First-principles data

* silver scandium fluoride Ag4ScF7 (C2/m): DFT (r2SCAN) mean electron effective mass 0.59 electron masses
* gallium tin telluride Ga4SnTe7 (Pmn2_1): r2SCAN+rVV10 mean electron effective mass 0.71 electron masses
* sodium thallium indium chloride NaTlIn2Cl4 (P2/m): r2SCAN+rVV10 mean electron effective mass 0.52 electron masses
* copper magnesium vanadium oxide CuMgVO4 (Cmcm): DFT (r2SCAN) mean electron effective mass 5.90 electron masses
* CuYPbSe2S (Cmcm): DFT (r2SCAN) mean electron effective mass 0.70 electron masses
* Na2CsBN2 (I4/mmm): DFT (r2SCAN) mean electron effective mass 0.45 electron masses
* strontium niobium oxide Sr5Nb4O15 (P-3c1): DFT (r2SCAN) mean electron effective mass 1.70 electron masses
* AgAs2Br (P3m1): r2SCAN+rVV10 mean electron effective mass 0.26 electron masses
* strontium calcium bismuth phosphide SrCa2BiP (P4/mmm): r2SCAN+rVV10 mean electron effective mass 0.09 electron masses
* Cs2SeHI (P2_1/m): r2SCAN+rVV10 mean electron effective mass 0.45 electron masses
* thallium strontium plutonium selenide Tl2SrPuSe4 (P2/m): r2SCAN+rVV10 mean electron effective mass 14.00 electron masses
* Cs2Np3O14Se2 (P-1): DFT (r2SCAN) mean electron effective mass 11.00 electron masses